Simulation summary

RbIrS2 [R-3m, No. 166] / r2SCAN meta-GGA / volume 21.1 Å^3/atom
YRh4B4 [P42/nmc, No. 137] / r2SCAN meta-GGA / modulus of rigidity 103 GPa / Young's modulus of elasticity 270 GPa
DyPt2Si2(1 1 2) [I4/mmm, No. 139] / r2SCAN meta-GGA / surface energy γ 1.40 J m⁻²
Th4Ge3Se [I4/mmm, No. 139] / r2SCAN meta-GGA / formation energy per atom -1.19 eV/atom
GdNiSi2(0 0 1) [Cmcm, No. 63] / r2SCAN meta-GGA / surface energy γ 1.48 J m⁻²
P4Se5(2 1 0) [Pna21, No. 33] / r2SCAN+D4 (remark: perhaps lowered by a distortion) / surface energy γ 0.09 J m⁻²
Li4Al3Cr3Sb2O16 [Cm, No. 8] / r2SCAN+U / theoretical direct gap E_g^dir 3.23 eV / theoretical energy gap including spin-orbit interaction 3.03 eV
Zr4BN3 [P63/mmc, No. 194] / r2SCAN meta-GGA / density 6.73 g/cm3 / energy above the convex hull of competing phases 209 meV per atom / cohesive energy 6.89 eV/atom / DOS at the Fermi level 0.47 per eV per atom
diphosphorus tetrachloride [P21/c, No. 14] / rev-vdW-DF2 / lattice energy U_L 68.9 kJ mol⁻¹
Mn5W(PO4)6 [P1, No. 1] / r2SCAN+U (remark: the magnetic order is undecided) / largest atomic magnetic moment 4.28 μB / μ_0M_s 0.33 T / energy change from FM to the most stable non-FM ordering -1 meV per magnetic atom
RaGe [Cmcm, No. 63] / r2SCAN meta-GGA / magnetization M 0.00 Bohr magnetons per atom
KNa4Cl5 [R-3m] / r2SCAN+rVV10 / incompressibility 27 GPa